Computed values

1. Ca3PbTi8F40 (Cm), (011) surface: r2SCAN specific surface energy 0.2 J/m^2